First-principles data

According to PBE+U, LiMnO₄Rh in Imma, no. 74 (+2% strain along [100], no Poisson relaxation) has a largest spin moment on one atom of 3.085 μB.
According to DFT-PBE, Nb3Ru2CoGe3 in Ima2 has a largest spin moment on one atom of 0.690 μB.
At the DFT-PBE level, Ba3Co4Pt4 in Cmcm shows a largest spin moment on one atom of 1.700 μB.
At the DFT-HSE06 level, MnSe₃Sn in R3, no. 146 (+2% strain along [0001], no Poisson relaxation) shows a largest spin moment on one atom of 4.416 μB.
When Ba2NiWO6 (Fm-3m) is measured, the ordered moment is 2.3 μB (perovskite, for Ni, neutron diffraction). At the PBE+U level, double perovskite barium nickel tungstate shows a largest spin moment on one atom of 1.810 μB.
At the r2SCAN+rVV10 level, Na2CoSnO4 in C2/m (-1% biaxial strain in the (001) plane) shows a largest spin moment on one atom of 2.559 μB.
According to DFT-PBE, HfMnSi in Pnma, no. 62 has a largest spin moment on one atom of 1.670 μB.
According to PBE+U, CrNi₅O₈ in R3̄m, no. 166 has a largest spin moment on one atom of 2.780 μB.
At the DFT-PBEsol level, FeLi₂P₂S₆ in P312, no. 149 shows a largest spin moment on one atom of 3.222 μB.
According to r2SCAN+rVV10, C₂MnNiO₆ in R3̄, no. 148 has a largest spin moment on one atom of 4.208 μB.
At the DFT-HSE06 level, O₆Pb₂SbV in Amm2, no. 38 ([010] axis strained uniaxially by +2%) shows a largest spin moment on one atom of 1.630 μB.
According to DFT-r2SCAN, CdMnS₂ in P3m1, no. 156 (remark: not the ground state) has a largest spin moment on one atom of 4.314 μB.